Within MS1, a Sn dopant on a Si site (6-fold site) in HfGe2Si3N8 (C2/m, #12) (1 in 6) (remark: doubtful: it includes the strain energy of another functional's geometry) is found to have a substitution energy of 3.03 eV.

Within HSE, a Ti dopant on a vanadium site in VWTaC3 (P3m1, #156) (1 in 4) is found to have a substitution energy of -1.59 eV.

Within HSE, a Pd dopant on an Ag site (site 1 of 5) in Au3Ag12Cu (P4/mmm, #123) (1 in 24) is found to have a substitution energy of -0.42 eV.

Within HSE, a Bi dopant on a Te site in BeCu2SnTe4 (I-4, #82) (1 in 16) is found to have a substitution energy of 1.60 eV.

A Hg dopant on a Zn site (next to 6 Pd and 8 Zn) in Pd2Zn3 (R-3m, #166) (1 in 21) was studied in r2SCAN+SOC, where its substitution energy equals 0.89 eV.

Pt substituting for Hf in Hf2Si (I4/mcm) (1 in 16) was studied in GGA-PBEsol, where its substitution energy equals 0.62 eV.

Within GGA-PBEsol, Pb substituting for Al in Ga5AlAs5Sb (Pm) (1 in 4) is found to have a substitution energy of 1.75 eV.

Within mBEEF, a Cd dopant on a Mo site in TaMoN (P4/nmm, #129) (1 in 8) (remark: doubtful: it includes the strain energy of another functional's geometry) is found to have a substitution energy of 3.08 eV.

Within PET-OMat-S (machine-learned potential), V substituting for W in ZnWN2 (P63mc) (1 in 8) is found to have a substitution energy of -0.42 eV.

Au substituting for Pd in PdSn4 (C2/m) (1 in 6) was studied in PET-OMat-S (machine-learned potential), where its substitution energy equals 0.72 eV.

A Sb dopant on a Te site in Pb6S5Te (P2/m, #10) (1 in 4) was studied in WC (remark: doubtful: it includes the strain energy of another functional's geometry), where its substitution energy equals 1.21 eV.

A S dopant on a Se site (site 1 of 2) in Sc8As3PSe4 (R-3m, #166) (1 in 8) was studied in DFT-LDA (remark: doubtful: it includes the strain energy of another functional's geometry), where its substitution energy equals -0.55 eV.

Within GGA-PBEsol, an In dopant on an Ir site in RuIrNi2Al4 (R-3m, #166) (1 in 4) is found to have a substitution energy of 3.37 eV.

Within PET-OMAD-S (machine-learned potential), a Pb dopant on an In site (site 1 of 3) in In6GaAs7 (I-4m2, #119) (1 in 12) is found to have a substitution energy of 1.08 eV.

A Zr dopant on an Y site (next to 3 As and 3 Te) in Y3AsTe2 (P-3m1, #164) (1 in 12) was studied in r²SCAN, where its substitution energy equals 1.64 eV.

A Sn dopant on a Sb site in RhSbSe (P2_13, #198) (1 in 16) was studied in HSE (remark: doubtful: it includes the strain energy of another functional's geometry), where its substitution energy equals 0.93 eV.